Computed values

Q: What does DFT (PBEsol) give for KLiPdCl6 (space group P312) (-2.4% biaxial strain in the (11-20) plane, other dimensions held)?
A: The strain energy Es is 3.482 meV per atom and the mean in-plane stress σ∥ (positive = tensile) is -0.947 GPa.